Compound  Symmetry  Theory  Calculated band gap including spin-orbit coupling [eV]
monoclinic La3Zr2TaN6  C2/m, monoclinic  HSE06  0.00
cubic LiMgPdSn  F-43m, cubic  r2SCAN  0.00
trigonal Rb3Ag2HgBr9  P-3m1, trigonal  r2SCAN+rVV10  0.00
monoclinic Ta4Nb2Ge3C3  C2/c, monoclinic  r2SCAN  0.00
monoclinic Ca2PtAs2  C2/m, monoclinic  HSE06  0.00
cubic U4FeGa12  Im-3m, cubic  r2SCAN  0.00
orthorhombic Ba2Pt3Ga5  Ibam, orthorhombic  r2SCAN  0.00
Ag8TeSe2  Cm  HSE06  0.00
Rb3SnBiSb2  Cm  r2SCAN+rVV10  0.00
triclinic CoNi7Pt4  P-1, triclinic  r2SCAN  0.00
monoclinic Sc6GeTe3Se2  C2/m, monoclinic  r2SCAN  0.00
Sc6Ir5In  Immm  r2SCAN  0.00
orthorhombic Fe2IrCu  Cmmm, orthorhombic  r2SCAN  0.00
Re2SbO6  C2/c  r2SCAN  0.00
monoclinic VCu2Au8  C2/m, monoclinic  r2SCAN  0.00
ScMnSb2  P4/nmm  r2SCAN  0.00
orthorhombic LaTe2S  Cmcm, orthorhombic  HSE06  0.00
cubic Sr2Ir  Fm-3m, cubic  r2SCAN  0.00
tetragonal Y2Ir3PtAl4  P-4m2, tetragonal  r2SCAN  0.00
tetragonal La2Ir3PdSb4  P-4m2, tetragonal  r2SCAN  0.00
LiSrSnN  I4mm  r2SCAN  0.00
tetragonal LaSnOTe2  P4/nmm, tetragonal  HSE06  0.00
tetragonal Ti2Co2Ir2ZnAl  P-4m2, tetragonal  r2SCAN  0.00
Ti10Sb6P  P-31m  r2SCAN  0.00
tetragonal LaSbTe  I4/mmm, tetragonal  HSE06  0.00
tetragonal La2Pd4InP3  P-4m2, tetragonal  HSE06  0.00
monoclinic Cs2CmCl8  C2/m, monoclinic  r2SCAN+rVV10  0.00
monoclinic AgRhTe4  P2/m, monoclinic  HSE06  0.00
trigonal PdPt2Se6  P-31m, trigonal  HSE06  0.00
monoclinic Ca2Pt2ZnIn3  Cm, monoclinic  r2SCAN  0.00
tetragonal Fe4CoPt3  I4/mmm, tetragonal  r2SCAN  0.00
tetragonal RaRu2As2  I4/mmm, tetragonal  HSE06  0.00